Calculated properties

| formula | symmetry | system | functional | remark | result |
|---|---|---|---|---|---|
| single Ne atom on a freestanding 1H-MoSe2 monolayer with one Se vacancy in the top surface | - | translocation transition state | rev-vdW-DF2 on r2SCAN+rVV10 geometries | bonds of the sheet break open; new bonds form within the sheet | magnitude of the largest atomic moment opposing the main one, in its PAW sphere 0.09 μ_B; maximum atomic magnetic moment, absolute value integrated over the PAW sphere 0.09 μ_B |
| wurtzite GaN | - | complex of a N self-interstitial and a B atom occupying a Ga lattice site, charge +2, Cs symmetry, local vibrational mode: the 2nd highest of 11 | RPBE at r2SCAN's lattice | - | harmonic wavenumber 1135 cm^-1 |
| amorphous In-Ga oxide (In:Ga = 1:1) | - | Ga atom (bonded to 4 O; 2.42 Å from the defect) at interstitial H (charge +1; as a hydroxyl; nearest metals Ga at 2.4 Å, In at 2.6 Å, In at 2.6 Å, In at 2.7 Å and In at 2.9 Å) | LAK on r2SCAN geometries | such values missed their lab check; a learned potential made the glass | ⁷¹Ga NMR quadrupolar coupling parameter C_Q 11.3 MHz |
| HOCl + SiH4 → HCl + SiH3(OH) (in water) | - | 1 M in pure H2O, no dissociation, no explicit solvent waters | LC-ωPBE-D3(BJ)/SMD//B3LYP-D4 | checked against only a few measurements | free energy of reaction ΔGr (T = 25 °C) -332.2 kJ mol⁻¹ |
| bilayer of GaSe-type In2SSe (S-In-In-Se from the bottom) on InSe in AbbA CbbC stacking | - | stacking order: bottom → top, anions: uppercase, in-plane lattices: strained to match | r2SCAN+rVV10 | not checked against measurements | relative energy with respect to AbbA BaaB stacking 2.02 meV per unit cell; van der Waals gap (distance between facing atomic planes) 3.022 Å; electrostatic potential difference (vacuum above minus vacuum below) 137.8 mV; interlayer shear mode (SM) frequency for rigid layers 14.0 cm^-1; rigid-layer breathing mode frequency 22.7 cm^-1; net number of electrons transferred per unit area from the lower layer to the upper layer 0.84 ×10¹² cm⁻² |
| Wulff shape of tetragonal (P42/nmc) Hf0.5Zr0.5O2 | - | indexed on the primitive cell, bare, built from the faces (001), (100), (101), (110), (112) | r2SCAN+rVV10 | not checked against measurements | area share of the (110) faces 7 % |
| (0001) face of beta-Si3N4 carrying 6.0 NH2 sites and 6.0 NH sites per nm² | - | band of the antisymmetric N-H stretch of weakly hydrogen-bonded NH2 bonded to Si (2 modes per cell) at the reacting site after the step N-H* + Mo(NtBu)2(NMe2)2 → N-Mo(NtBu)2(NMe2)* + HNMe2, A_cell = 1.5 nm² | r2SCAN+rVV10 | the product may have lower forms | mean length of the bonds involved in the stretch 1.011 Å; bond-parallel Cartesian force constant k∥ between the two bonded atoms 42.0 eV/Å²; H-bond length d(H···N) 2.35 Å |
| gaseous NbCl4(NEtMe) | - | name: tetrachloro(ethylmethylamido)niobium | binary-encounter-Bethe (BEB) theory on G0W0 levels//ωB97X-D3(BJ) | not checked against measurements | total electron ionization (EI) cross-section maximum 29.5 Å²; electron impact energy at maximum σ_ion 70 eV |
| Ru | P63/mmc | Sn randomly substituted for Ru, 6.2 for every 100 atomic sites of the perfect crystal | PBEsol | - | d_min(Sn–Sn) 2.86 Å; shortest Sn–Ru distance 2.63 Å; d_min(Ru–Ru) 2.52 Å |
| H_i near Al2O3/As-terminated GaAs(001) | - | As-terminated lower (001) surface of GaAs adjoining Al2O3 (interface 2), 1.0 Å into GaAs, attached to 1 As when the charge is +1 and 1 As when it is -1 | HSE06 | one site in one model; this method missed its lab check | E(+1/-1) − EV, with EV of GaAs 0.85 eV; energy from the +1/-1 defect transition level up to the GaAs CBM 0.40 eV; +1/-1 trap level above the valence band edge of amorphous Al2O3 4.49 eV; conduction band minimum of amorphous Al2O3 minus the (+1/-1) charge transition level 0.94 eV |
| monoclinic HfO2 | P21/c | interstitial Ni, net spin 1 μB at charge -1 and 0 μB at charge -2 | r2SCAN + one-dimensional multiphonon theory with HSE06 coupling | one charge is never the lowest (negative U); one vibration describes it poorly; such values missed their lab check badly, and real capture can be far faster | σn(T = 300 K) for direct multiphonon capture of an electron at a defect of charge -1 4.1e-20 cm² |
| amorphous indium gallium zinc oxide with an atomic ratio of In:Ga:Zn = 1:1:4 | - | O atom (neighbours Ga at 1.85 Å (which has 4 O), Zn at 1.89 Å (4 O), Zn at 1.92 Å (4 O)), non-defective cell, melt-quench realization 5 | r2SCAN | not checked against measurements; a learned potential made the glass | O 1s binding energy shift without final-state effects, relative to the O average in the defect-free film -0.28 eV |
| 4H-SiC | P63mc | C on Si's site next to interstitial C, 4H polytype, charge +1, spin 1/2, on the quasi-cubic site of Si, about Cs symmetry, nucleus: Si with 4 C at 1.87 to 1.89 Å, 2.75 Å from the atom with the most spin, mean of 2 alike | r2SCAN on HSE06 geometries | the isotropic part lacks core polarization | ²⁹Si isotropic hyperfine coupling constant -61.8 MHz; b(²⁹Si) (A∥ = a + 2b) -4.90 MHz |
| sulfur-doped In2O3 (Ia-3) containing 9.5×10²⁰ cm⁻³ of substitutional S_O (2.08% of that sublattice) | - | non-SOC calculation, ordered array of neutral impurities, host at its undoped r2SCAN lattice constants | TASK on r2SCAN geometries | the same calculation in HSE06 missed its lab check; other states lie between the host-like edges | calculated doping-induced band gap change between the host-like band edges 0.067 eV |
| reaction Si3H8* + F* → SiH3SiH2SiH2* + HF* on Si-terminated IrSi(011) (axes b < a < c) precovered with 5.1 F per nm² | - | lateral cell area: 1.57 nm² | harmonic transition-state theory on rev-vdW-DF2 | this method missed its lab check on clean surfaces' barriers; an adsorbed state may be short-lived; it may split as it lands; the surface itself rearranges; the layer rearranges into a higher form than its reference, and a lower one may exist; the barrier may be too high, as the path starts above the reactants' lowest state; only an estimate, as no saddle converged; further bonds break past the saddle | log10 of the forward rate constant in site⁻¹ s⁻¹ at 200 °C and unit coverages 1.9; log10 of the forward rate constant in site⁻¹ s⁻¹ at 300 °C and unit coverages 3.6; log10 of the forward rate constant in site⁻¹ s⁻¹ at 400 °C and unit coverages 4.8 |
| CH3CH(CH3)OH on the Si/Ti-terminated (0001) surface of Ti5Si3 | - | - | detailed balance with unit sticking on r2SCAN+rVV10//rev-vdW-DF2 | the same calculation in rev-vdW-DF2 missed its lab check on binding energies; run without spin, with rev-vdW-DF2's change with spin added; the program warned about an electronic state | log10(kd/s⁻¹) for desorption at 200 °C 3.2; log10(kd/s⁻¹) for desorption at 300 °C 5.4; log10(kd/s⁻¹) for desorption at 400 °C 7.0 |
| (001)-oriented SnF4 surface | - | ligand transfer F* + Sn(acac)2 → acac* + SnF(acac), which hands acac to a top Sn atom (originally bonded to 6 F), A = 1.65 nm² per surface cell | rev-vdW-DF2//r2SCAN+rVV10 | r2SCAN+rVV10 missed its lab check on barriers; a higher saddle may lie on the way; the saddle covers only a later part of the step | activation energy from the initial state 0.19 eV; apparent activation barrier relative to the separated reactants -1.48 eV; largest cumulative energy rise from any state to a later one on the reaction and desorption pathway 0.85 eV |
| nitrided SiO2 film on a 4H-SiC(11-20) substrate | - | Si atom (bonded to 1 H at 1.43 Å and 3 O at 1.61 to 1.63 Å; bonded to the added H; 1.5 Å into the amorphous SiO2 from the interface) at interstitial H (charge -1; 2.4 Å into the amorphous SiO2 from the interface) in a stack | PBEsol ΔSCF on HSE06 geometries | atoms' shifts narrowly missed their lab check; one small model of the interface; the frozen core made Si's shifts 12% too large in test molecules | Si 2p chemical shift relative to the same atom in the absence of the defect -0.58 eV; Si 2p initial-state shift referenced to the same atom without the defect -0.88 eV; final-state contribution to the Si 2p core-level shift relative to the same atom without the defect 0.30 eV |
| Ru/o-HfO2/Ru stack in short circuit ((111)-oriented Pca2_1 film, (0001)-oriented metal) | - | 6 cation planes thick, hcp Ru strained to fit the film, abrupt single-domain model, polarization counted from cubic fluorite, with 1/2 H added for each outermost cation at its top interface | LDA on r2SCAN+rVV10 geometries | not checked against measurements | shift in the average of the top and bottom electron barriers on switching the polarization from down to up -0.12 eV; areal energy difference ΔE/A (polarised up minus polarised down) -0.16 J/m^2 |
| MgZn7Se8 | F-43m | Mo on Mg's site, an ordered alloy | HSE06 | - | PL FWHM (300 K, electron capture, initial charge +2) 0.35 eV |
| bare RuAl(110) | - | etch step CF4(g) → CF3 (on 2 Ru) + F (on 1 Al and 1 Ru) (CF4 breaking its C-F bond), 1.00 nm² cell | transition-state theory on r2SCAN+rVV10 | not checked against measurements; r2SCAN+rVV10's magnetism here may be an artefact | log10 of the rate per empty site in s⁻¹ for gas-phase reactant at 1 Torr crossing the barrier at 25 °C -18.7; log10 of the rate per empty site in s⁻¹ for gas-phase reactant at 1 Torr crossing the barrier at 250 °C -9.0; log10 of the rate per empty site in s⁻¹ for gas-phase reactant at 1 Torr crossing the barrier at 600 °C -3.5; log10 of the surface reaction rate constant in s⁻¹ at 25 °C, from the adsorbed state -12.2; log10 of the surface reaction rate constant in s⁻¹ at 250 °C, from the adsorbed state -1.2 |
| bilayer of GaSe-type GaInS2 (S-In-Ga-S from the bottom) on SnS2 sliding from AbC AccA to AbC BaaB stacking | - | stacking order: bottom → top, anions: uppercase, in-plane lattices: strained to match | LDA | not checked against measurements; the LDA lacks long-range dispersion | interlayer binding energy (in AbC AccA stacking) 9.99 meV/Å² |
| HfO2 on Si(001) | - | Si atom (bonded to 2 O at 1.63 to 1.64 Å and 2 Si at 2.33 Å; bonded to the added O; 0.6 Å into the Si from the interface) at a Si dangling bond (backed by two Si and one O) with added OH (charge 0; 0.4 Å into the amorphous HfO2 from the interface) in a stack | PBEsol ΔSCF on HSE06 geometries | atoms' shifts narrowly missed their lab check; one small model of the interface; the frozen core made Si's shifts 12% too large in test molecules | Si 2p CLS vs. the average BE inside defect-free Si 1.15 eV; initial-state part of ΔEB(Si 2p) w.r.t. the mean EB of interior sites in the Si with the defect absent 0.51 eV; final-state component of the Si 2p CLS (vs. defect-free Si interior average) 0.64 eV |
| B3-type GaN with cation-site occupancies of 4.17% Be and 4.17% Ti | - | zero pressure, one Ga44Be2Ti2N48 SQS | PBEsol | not checked against measurements | energy relative to the wurtzite phase 19.2 meV per formula unit |